Computed values

formula & case & method & remark & result \\
\hline
α-AlF$_3$(11$\bar{2}$0) surface & ligand transfer F* + AlCl(CH3)2 → Cl* + AlF(CH3)2, which hands Cl to a top Al atom (originally bonded to 5 F), 1.39 nm² surface cell & r2SCAN+rVV10 & - & Cl-Al distance at the transition state (a bond that the reaction forms) 2.20 Å; Al-F distance at the transition state (a bond that the reaction forms) 1.83 Å; Al-Cl distance at the transition state (a bond that the reaction breaks) 2.62 Å; F-Al distance at the transition state (a bond that the reaction breaks) 1.81 Å; lower bound on the transition state's imaginary frequency 84 cm-1 \\
monoclinic Ga$_2$O$_3$ & Au substituting for Ga, at the Ga site with 6 O neighbors (average distance 2.00 Å), spin moment 1 μB in the +1 charge state and 0 μB in the 0 charge state & DD-r2SCAN & - & mass-weighted displacement ΔQ between the charge states (+1/0) 2.42 amu^½ Å; largest displacement of an atom between the charge states (+1/0) 0.31 Å \\
GaN & Fe substituting for Ga neighboring Mg substituting for Ga, charge 0, spin 2, about Cs symmetry, nucleus: Ga with 4 N at 1.94 to 1.99 Å, 3.18 Å from the atom with the most spin, mean of 2 alike & DD-PBE0 on HSE06 geometries & the isotropic part lacks core polarization & isotropic ⁶⁹Ga hyperfine coupling a 11.4 MHz; axial ⁶⁹Ga hyperfine coupling b (A∥ = a + 2b) 0.76 MHz \\
amorphous In-Ga-Zn oxide (In:Ga:Zn = 2:3:1) & In atom (bonded to 5 O and 1 H; to 6 O without the defect; 2.17 Å from the defect) at interstitial H (charge -1; as H on metal; nearest metals Zn at 1.7 Å, Ga at 2.0 Å, In at 2.2 Å, In at 2.3 Å and Zn at 2.9 Å) & r2SCAN meta-GGA & such values missed their lab check, which had only other elements; a learned potential made the glass; usually not the lowest form at this charge & quadrupole coupling C_Q of ¹¹⁵In -276 MHz; field-gradient asymmetry η 0.75 \\
rock-salt MgO with 2 Al on Mg sites and 1 Mg vacancy in a 16-formula-unit supercell & most stable configuration found, fully relaxed (zero stress), space group I4/mmm, a ≤ b ≤ c in pseudocubic setting, single domain, clamped, 0 K & DFT-LDA & the same calculation in r2SCAN+rVV10 missed its lab check; r2SCAN+rVV10 misses the rise in permittivity seen in real (Be,Mg)O films & mean static permittivity 12.3; static permittivity along a 17.7; static permittivity along b 9.59; static permittivity along c 9.59 \\
TMS-silylated amorphous SiO$_2$ with 2.1 O-SiMe3 and 2.1 OH per nm² & C atom (in C11H20O2; bonded to 3 H and C; one of 6 alike) of reacted 2,2,6,6-tetramethyl-3,5-heptanedione (enol) (turned into C12H23O2 (with CH3 from the slab, on Si)), surface coverage 0.69 nm⁻² & HSE06 ΔSCF on r2SCAN+rVV10 geometries & its lab check passed, but had no case like this; one small patch, and a learned potential made the glass; the surface is metastable, as it has a lower form; other products may be lower & core-level C 1s binding energy (from the vacuum level of the adsorbate-free surface, calibrated to one measured line) 289.41 eV \\
SiO$_2$/Si(001) (model 2) & Si dangling bond (backed by three Si, a centre of the Pb family) near the interface, 1.1 Å into the Si from interface 1, total charge +1, reaction: Si-H → bare Si + H in a nearby bond & HSE06 hybrid DFT & one path at one site in one model; this method missed its lab check & reverse barrier 0.72 eV \\
Ni interstitial in hydrogenated amorphous silicon (a-Si:H, 10 at.% H) & q = 0, mean over supercells & DD-PBE0 on r2SCAN geometries & not checked against measurements; a learned potential made the glass; a saddle is unconfirmed & barrier to migrate 10 Å from its lowest site 1.12 eV \\
rutile-structured TiO$_2$ with Ti-site co-substitution of 1 Zn and 1 W per 16-f.u. supercell & energetically lowest arrangement found, zero-stress geometry, Fmm2, a$_{rutile}$ ≤ b$_{rutile}$ (ideal rutile cell) & DFT-LDA & not checked against measurements; undoped rutile TiO2 comes out much too soft; includes local shifts around the defects & mean polar displacement of Ti along a 0.000 Å; mean polar displacement of Ti along b 0.000 Å; mean polar displacement of Ti along c 0.004 Å; ionic polarization from formal charges 0.2 μC/cm² \\
the reaction AlHCl* → AlCl* + H* on Al-terminated D023-ZrAl3(110) & - & rev-vdW-DF2 & this method missed its lab check & activation barrier from the adsorbed reactant 0.27 eV \\
interstitial O near the interface of amorphous Al2O3 on bixbyite In2O3(001) & 2.7 Å into the amorphous Al2O3 from interface 2, bonded to 1 Al + 1 In + 1 O at charge +2, bonded to 2 Al + 2 In at charge -2, Fermi level at the VBM of bixbyite In2O3, against O2 molecules & r2SCAN meta-GGA & one site in one model; includes a wider rearrangement of the stack; the defect moves or rebonds away from this site; not converged with the cell's size; its depth differs with its charge; not checked against measurements & formation energy (charge -2) 4.39 eV \\
amorphous In-Ga oxide (In:Ga = 1:2) & In atom (bonded to 4 O; 3.12 Å from the defect) at interstitial H (charge -1; as H on metal; nearest metals In at 1.7 Å, In at 2.3 Å, Ga at 3.0 Å, In at 3.1 Å and Ga at 3.1 Å) & r2SCAN meta-GGA & such values missed their lab check, which had only other elements; a learned potential made the glass; usually not the lowest form at this charge & quadrupole coupling C_Q of ¹¹⁵In -295 MHz; field-gradient asymmetry η 0.82 \\